## methylated a-SiO₂ slab modeling SiOCH, bearing 2.8 Si-CH₃ groups and 1.4 OH groups per nm², reaction O-H* + Ge2H6 → O-GeH2(GeH3)* + H2, 1.45 nm² cell, gas at 10 Pa
transition-state theory on rev-vdW-DF2//r2SCAN+rVV10 results
remark: not checked against measurements; one patch of a glass that a learned potential made; the slab may have a lower form
log10 of the desorption rate constant of the gaseous product in s⁻¹ at 250 °C: 13.0